Compound, Space group, Method, Remark, Average volume per atom [A^3/atom]
FeSi, P6/mmm, HISS, doubtful, 13.9